r2SCAN predicts that orthorhombic Mg<sub>2</sub>Zn<sub>3</sub>O<sub>5</sub> (Imm2) (under biaxial strain of -4.5% in the (001) plane) has a first-shell Mg bond distance (max.) of 1.949 Å and a lattice strain perpendicular to the (001) planes of 6.359 %.

PBEsol predicts that monoclinic Mg<sub>2</sub>CdZnO<sub>4</sub> (Pm) (+1.6% uniaxial deformation along [100]) has a first-shell Mg bond distance (max.) of 2.025 Å and a strain averaged over the two transverse directions of -0.542 %.

r2SCAN predicts that orthorhombic Ba<sub>2</sub>MgBi<sub>2</sub> (Cmc2<sub>1</sub>) has a first-shell Mg bond distance (max.) of 3.161 Å.

r2SCAN gives MgCd3Zn2Se6 (Cm) (-1% biaxial strain in the (001) plane) a first-shell Mg bond distance (max.) of 2.627 Å and a lattice strain perpendicular to the (001) planes of 1.136 %.

PBEsol gives Mg3CdF8 (Cmmm) (+3% biaxial strain in the (100) plane) a first-shell Mg bond distance (max.) of 2.126 Å and a lattice strain perpendicular to the (100) planes of -1.510 %.

HSE06 predicts that MgHg2STe2 (Cm) (at 1 GPa) has a first-shell Mg bond distance (max.) of 2.415 Å and a volumetric change of -2.158 %.

r2SCAN gives Mg3MoN3 (Cmcm) (-0.8% biaxial strain in the (001) plane) a first-shell Mg bond distance (max.) of 2.235 Å and a lattice strain perpendicular to the (001) planes of 0.590 %.

HSE06 gives Mg6Zn3HgS2Te8 (Cm) (+1% biaxial strain in the (100) plane) a first-shell Mg bond distance (max.) of 2.790 Å and a lattice strain perpendicular to the (100) planes of -0.690 %.

r2SCAN predicts that LiMgIr4Sn4 (Pmm2) (-0.75% biaxial strain in the (001) plane) has a first-shell Mg bond distance (max.) of 3.313 Å and a lattice strain perpendicular to the (001) planes of 0.978 %.

r2SCAN predicts that monoclinic BaMg<sub>2</sub>Si<sub>2</sub>O<sub>7</sub> (C2/c) (-2% uniaxial deformation along [100]) has a first-shell Mg bond distance (max.) of 2.191 Å and a strain averaged over the two transverse directions of 0.481 %.

r2SCAN predicts that monoclinic Ba<sub>6</sub>Sr<sub>5</sub>CaMg<sub>4</sub> (C2/m) (under biaxial strain of -1% in the (010) plane) has a first-shell Mg bond distance (max.) of 4.206 Å and a lattice strain perpendicular to the (010) planes of 0.895 %.

PBEsol gives orthorhombic MgLa<sub>2</sub>Co<sub>2</sub> (Cmmm) (-2.4% uniaxial deformation along [001]) a first-shell Mg bond distance (max.) of 3.086 Å and a strain averaged over the two transverse directions of 0.667 %.

PBEsol predicts that monoclinic MgZnSSe (Pm) (under biaxial strain of -1.6% in the (001) plane) has a first-shell Mg bond distance (max.) of 2.539 Å and a lattice strain perpendicular to the (001) planes of 1.422 %.

r2SCAN gives monoclinic Mg<sub>2</sub>Hf<sub>2</sub>Pt<sub>4</sub>SbAs<sub>3</sub> (C2) (under biaxial strain of -0.8% in the (001) plane) a first-shell Mg bond distance (max.) of 3.102 Å and a lattice strain perpendicular to the (001) planes of 0.774 %.

r2SCAN predicts that HgMg2Zn2SeTe4 (Cm) (+2% biaxial strain in the (010) plane) has a first-shell Mg bond distance (max.) of 2.827 Å and a lattice strain perpendicular to the (010) planes of -1.515 %.

HSE06 gives Mg2Zn4Se5Te (Cm) (+2% biaxial strain in the (100) plane) a first-shell Mg bond distance (max.) of 2.756 Å and a lattice strain perpendicular to the (100) planes of -1.310 %.